Formula; System; Theory; Remark; E(0/-) - E_VBM [eV]; E_CBM - E(0/-) [eV]
Si; point defect Rh_i, net spin 1 μB at charge 0 and 0 μB at charge -1; r2SCAN; this method missed its lab check; 0.34; 0.43